Simulation summary

We ran r2SCAN on Ba3WN4 [Pnma, no. 62] and found that its field gradient Vzz (W) is 12.8 ×10²¹ V/m² and its field gradient's asymmetry (W) is 0.75.

We ran r2SCAN on BaCaTaN3 [Cmcm, no. 63] and found that its nearest neighbours (Ta–N) is 1.91 Å, its nearest neighbours (Ca–N) is 2.35 Å and its nearest neighbours (Ba–N) is 2.93 Å.